DFT results

When the reaction Si-H + H2S → Si-SH + H2 of one molecule with one Si-H bond in amorphous Si36N22C28H54 (SiCN:H, [H] = 39 at.%) (at one 1.49 Å bond picked as typical, with the attacked Si bonded to H at 1.49, N at 1.73, N at 1.78 and C at 1.95 Å, and the leaving H to 1 Si) is calculated with r2SCAN+rVV10 (remark: barely checked against measurements; the glass is a bond-switching model; probably about 0.2 eV too low, to judge by coupled cluster on molecules), the transition-state energy relative to the gas-phase molecule and pristine glass is 1.79 eV and the activation barrier ΔE‡ referenced to the molecule's most stable precursor state at the bond is 2.25 eV.

When an In atom (bonded to 5 O and 1 H; to 5 O without the defect; 1.91 Å from the defect) at interstitial H (charge -1; as H on metal; nearest metals Zn at 1.7 Å, In at 1.9 Å, Zn at 3.2 Å, Ga at 3.3 Å and Ga at 3.3 Å) in non-crystalline In–Ga–Zn oxide with [In]:[Ga]:[Zn] = 1:1:2 is calculated with LAK on r2SCAN geometries (remark: such values missed their lab check, which had only other elements; a learned potential made the glass; usually not the lowest form at this charge), the QCC C_Q for In-115 is 157 MHz.

When the reaction CoCp(CO)2 → Co(C5H5)(CO)* + CO* (CoCp(CO)2 = dicarbonyl(cyclopentadienyl)cobalt) at a full inhibitor layer of bis(dimethylamino)dimethylsilane (bound by SiMe2(NMe2)2 → SiC6H17N2* + ½ H2; 1.9 per nm²), less one molecule per cell, on clean Ru(0001) surface (surface cell area 1.57 nm²) is calculated with optB88-vdW//r2SCAN+rVV10 (remark: not checked against measurements; from a constrained structure, not a true saddle), the saddle-point energy relative to the isolated reactants is -2.96 eV and the ΔE‡ (from the adsorbed state) is -0.06 eV.

When an isolated neutral Ne–Si atom pair (pair energy minus the sum of the isolated-atom energies, lowest state found) is calculated with scalar-relativistic MP2 (remark: not checked against measurements), the pair potential V(r) at r = 0.8 Å is 86.16 eV, the pair potential V(r) at r = 0.9 Å is 50.51 eV, the pair potential V(r) at r = 1 Å is 30.28 eV, the pair potential V(r) at r = 1.1 Å is 18.64 eV, the pair potential V(r) at r = 1.2 Å is 11.82 eV and the pair potential V(r) at r = 1.3 Å is 7.740 eV.

We ran r²SCAN on a (100)-oriented LiF surface [Fm-3m] (F atom 2.02 Å beneath the outermost atom of a relaxed 1×1 slab, Li–F-terminated on both sides, thickness 16.0 Å, interlayer spacing 1.99 Å at the cleavage plane) and found that its z − z_bulk (z along the outward surface normal) is 0.00 Å, its displacement parallel to the surface from the ideal bulk site is 0.00 Å, its QTAIM atomic charge is -0.91 e and its shortest fluorine-lithium distance is 1.957 Å.

When the conversion of surface-bound TiCpCl3 and AlH2 to surface-bound TiCpCl2 and AlH2Cl on the aluminum-terminated (110) face of γ-phase TiAl is calculated with harmonic transition-state theory on RPBE//rev-vdW-DF2 (remark: may include the slab's own magnetism), the log10 k_fwd (s⁻¹ per site, unit coverages) at 200 °C is 7.0, the log10 k_fwd (s⁻¹ per site, unit coverages) at 300 °C is 8.0 and the log10 k_fwd (s⁻¹ per site, unit coverages) at 400 °C is 8.7.

We ran r2SCAN+rVV10 on the reaction Sr* + 2 F* + Hacac(g) → Sr vacancy + SrF(acac)(g) + HF(g) at a top Sr atom (originally bonded to 7 F) on SrF2(111) (1.29 nm² cell) (remark: this method missed its lab check on which materials etch) and found that its ΔE_overall per atom removed is 6.29 eV.

We ran r2SCAN+rVV10 on one In atom on a free-standing octahedral (1T) SnS2 monolayer missing one S atom from its upper face (adsorption minimum, atom coming from beneath the sheet) (remark: this method missed its lab check) and found that its vertical displacement from the sheet midplane, upward positive is -3.67 Å.

When an N dangling bond (backed by three Ga) near the interface of Si3N4 on the polar faces of GaN (0.8 Å into the GaN from interface 2, the N face, (000-1), of GaN against Si3N4, total charge +1, reaction: N-H + H on an anion → bare N + H2) is calculated with HSE06 (remark: one path at one site in one model; the end was held apart, and is no minimum; a doubtful saddle; no saddle lies above both ends; a lower spin state wasn't relaxed; not checked against measurements), the reverse reaction barrier is 0.00 eV.

We ran HSE06 on r2SCAN geometries on an In atom (neighbours O at 2.06, 2.08, 2.10 and 2.27 Å; nearest metal Ga at 3.02 Å; 1.94 Å from the defect) at an O vacancy (charge +1; the missing O was bonded to 1 In and 2 Ga; nearest metals Ga at 1.7 Å, In at 1.9 Å, Ga at 2.3 Å, Ga at 3.2 Å and Ga at 3.4 Å) in indium gallium oxide (amorphous, 1 In per 5 Ga) (remark: a learned potential made the glass; this form is never the stable one in HSE06) and found that its spin-up minus spin-down s-electron count in the atomic PAW sphere is 0.044 electrons, its p contribution to the atom's net spin in its projector augmented-wave (PAW) sphere is 0.037 electrons and its d contribution to the atomic spin moment inside the PAW sphere is 0.019 electrons.

We ran ωB97M-V//ωB97X-D3(BJ) on the gas-phase protolysis MoO2Cl2 + N2H4 → MoO2(NH2NH)Cl + HCl and found that its Eckart transmission coefficient for the highest-energy transition state at 100 °C is 1, its Eckart transmission coefficient for the highest-energy transition state at 200 °C is 1, its Eckart transmission coefficient for the highest-energy transition state at 300 °C is 1 and its Eckart transmission coefficient for the highest-energy transition state at 400 °C is 1.

When Sc_Al + Sc_Al defect pair at the 180° domain wall parallel to (10-10) in hexagonal wurtzite AlN (m-plane IDB*, defect in the 0 charge state at (0.333, 0.667, 0) + (-0.667, -0.333, 0), nonpolar parent setting, areal density 1/(185 Å²)) is calculated with r2SCAN+rVV10 (remark: not checked against measurements), the energy of attraction between the defect and the domain wall (negative if they repel) is 0.074 eV and the magnitude of ΔE between the domains on either side of the wall is 0.000 eV.

When the reaction NbCl5* + Si* → NbCl4* + SiCl* on Si-terminated NbSi2(10-12) is calculated with harmonic transition-state theory on RPBE//rev-vdW-DF2 (remark: the saddle has no imaginary mode on a rigid slab), the log10 k_fwd (s⁻¹ per site, unit coverages) at 200 °C is -2.7, the log10 k_fwd (s⁻¹ per site, unit coverages) at 300 °C is -0.1, the log10 k_fwd (s⁻¹ per site, unit coverages) at 400 °C is 1.7 and the base-10 logarithm of the per-site reverse rate constant in s⁻¹ at 300 °C and unit coverages is -6.9.

When a Ru atom (bonded to 4 C, and to 4 Mo of the surface) of intact adsorbed RuCp2 on clean Mo(110) surface (adsorbed at an areal density of 0.89/nm²) is calculated with RPBE ΔSCF on r2SCAN+rVV10 geometries (remark: not checked against measurements; partly dissociated, with a bond stretched by over 18%; less sure for a transition metal in a compound), the core-level Ru 3d5/2 binding-energy shift (relative to Ru bonded to 10 C in gaseous RuCp2, after adding the adsorbate-free surface's work function) is -1.71 eV.

We ran optB88-vdW//rev-vdW-DF2 on the elementary step SiH3SiH2SiH2* + * → SiH2SiH2* + SiH3* on tetragonal MoSi2(112) with Si termination (remark: the same calculation in rev-vdW-DF2 missed its lab check) and found that its transition-state energy relative to the adsorbed reactant is 0.89 eV.

We ran a collision-limit estimate on ωB97M-V//PBE0-D3(BJ) on the gas-phase reaction HfCl3(NMe2) → HfCl2(NMe2) + Cl (remark: not checked against measurements) and found that its log10 of the upper-bound first-order rate constant (s⁻¹) in the high-pressure limit at 200 °C is -40.0, its log10 of the upper-bound first-order rate constant (s⁻¹) in the high-pressure limit at 300 °C is -30.1 and its log10 of the upper-bound first-order rate constant (s⁻¹) in the high-pressure limit at 400 °C is -23.1.

We ran PBEsol at r2SCAN's lattice on the Ti(Si)-N(i) complex in 4H-SiC [P6_3mc] (4H polytype, charge -1, Cs symmetry, local vibrational mode: the highest of 4, an asymmetric C-N-Si stretch) and found that its harmonic frequency is 1406 cm⁻¹.

When the gas-phase dissociative electron attachment e⁻ + Si(vinyl)F3 → SiF3⁻ + C2H3 is calculated with CCSD(T)//ωB97X-D3(BJ) (remark: not checked against measurements), the thermodynamic threshold energy at 0 K is 2.26 eV.

We ran scalar-relativistic r2SCAN on an isolated pair of neutral W and Os atoms (lowest electronic state found, positive if the Os end is positive) and found that its dipole moment at a separation of 0.45 Å is -0.73 D, its dipole moment at a separation of 0.5 Å is -0.79 D, its dipole moment at a separation of 0.6 Å is -0.82 D, its dipole moment at a separation of 0.7 Å is 0.31 D, its dipole moment at a separation of 0.8 Å is 0.34 D and its dipole moment at a separation of 0.9 Å is -1.22 D.

We ran rev-vdW-DF2//r2SCAN+rVV10 on the reaction Si2Cl6 → Si2Cl5* + Cl* at a full inhibitor layer of butanethiol (bound by BuSH → C4H9S* + ½ H2; 6.1 per nm²) on clean Cu(111) surface (surface cell area 1.48 nm²) (remark: not checked against measurements; a surface atom is drawn up, over an unknown barrier; from a constrained structure, not a true saddle; its electronic state is in doubt) and found that its saddle-point energy relative to the isolated reactants is 4.75 eV, its ΔE‡ (from the adsorbed state) is 5.10 eV and its change in transition-state energy on inhibition, inhibited minus uninhibited, most favourable site on each surface is 4.49 eV.

We ran r²SCAN on the N dopant at the O site of amorphous Ga-Zn-O with cation ratio Ga:Zn = 5:1 (charge -1, as a nitride ion, with N bonded to Ga at 1.89 Å, Ga at 1.91 Å, Ga at 1.98 Å, Zn at 2.05 Å) (remark: a learned potential made the glass) and found that its harmonic wavenumber of the highest localised defect vibration (host immobilised) is 696 cm⁻¹ and its net Bader charge of that nitrogen atom is -1.63 e.

When single Sn adatom on a free-standing h-BN monolayer containing a divacancy (relaxed adsorption geometry) is calculated with r2SCAN+rVV10, the Bader charge of Sn is 1.09 e, the Sn magnetic moment (Hirshfeld) is 0.00 Bohr magnetons, the total magnetic moment is 0 Bohr magnetons and the r_min(Sn–N) is 2.08 Å.

We ran rev-vdW-DF2 on the surface reaction CCN_ads → CN_ads + C_ads at the Ni/Si-terminated (111) surface of NiSi (remark: not checked against measurements; the surface itself rearranges) and found that its energy change of the surface reaction, each species adsorbed on its own is 0.81 eV.

We ran HSE06-D3//r2SCAN+rVV10 on ZrCl4 adsorbed on fluorinated monoclinic HfO2(001), with 7.6 bridging F per nm² (coverage 0.95 per nm², intact) (remark: not checked against measurements; one of several forms of this termination; the surface is metastable, as it has a lower form) and found that its E_slab+ads − E_slab − E_ads,free is -2.68 eV.